Formula, Symmetry, Method, Cell volume per atom [Å³/atom]
Cs2NiF5 (cesium nickel fluoride), P4/mmm, r²SCAN+rVV10, 20.2